DFT results

Na4RuPtSb4 (C2/m), +0.75% uniaxial strain along [010] by r2SCAN meta-GGA -> electronic DOS in a window of about ±0.2 eV centered on the Fermi energy 0.341 states/eV per atom
VOS (Pmn2_1, #31) by r2SCAN+rVV10 -> electronic DOS in a window of about ±0.2 eV centered on the Fermi energy 0.337 states/eV per atom, spin polarisation near the Fermi level 86.43 %, highest spin moment of any atom 1.212 Bohr magnetons
NbSiC2 (P6_3mc, #186) by DFT (PBE) -> electronic DOS in a window of about ±0.2 eV centered on the Fermi energy 0.433 states/eV per atom
ZnCuSi (P-62m, #189), fixed ScCuSi cell by r2SCAN meta-GGA -> electronic DOS in a window of about ±0.2 eV centered on the Fermi energy 0.398 states/eV per atom